First-principles data

Se1 Te1 W1, isolated sheet, +0.75% uniaxial strain along the shortest lattice vector
functional: DFT-PBEsol
lowest optical phonon at the zone centre (negative if imaginary): 139.4 cm⁻¹

ordered Ti0.5Zr0.5S2 (P3m1, #156), +1.5% uniaxial strain parallel to [11-20]
functional: PBE+D3(BJ)
remark: doubtful: the gap is so narrow that the bands may be inverted
hole mass (harmonic mean over directions): 0.556 m_e

Ni2 S1 Sc2 Sn1 (R3m, #160)
functional: PET-OMat-S (machine-learned potential)
formation energy: -0.76 eV per atom

Co1 O6 Sc2 Sr2 (Cmce, #64)
functional: PBE+U
computed gap between filled and empty bands at the mesh's k-points, which can be wider than the band gap (0 if under 0.1 eV): 0.00 eV

Fe2 Mn2 Ni1 (I4mm, #107)
functional: vdW-DF-cx
remark: not the ground state
density of states within about 0.2 eV of the Fermi level: 1.546 states/eV per atom
spin polarisation near the Fermi level: -19.26 %
largest spin moment on one atom: 2.511 μB

O9 Pb3 Ti2 Zr1 (Cmmm, #65), under 1.5 GPa
functional: DFT-r2SCAN
volume: 12.9 Å³ per atom

Co7 Mo3 W3 (R3m, #160), uniaxial strain ∥ [0001]: +3%, transverse dimensions constant
functional: DFT-PBEsol
density of states within about 0.4 eV of the Fermi level: 1.199 states/eV per atom
spin polarisation near the Fermi level: -5.28 %
largest spin moment on one atom: 0.955 μB
energy relative to the unstrained cell: 18.25 meV/atom
uniaxial stress, positive in tension: 15.37 GPa

ordered PbZr0.5Ti0.5O3 (Pmm2, #25)
functional: DFT-PBEsol
remark: doubtful: the cell's symmetry or starting geometry may have kept it from a lower structure
mean electron effective mass: 1.02 electron masses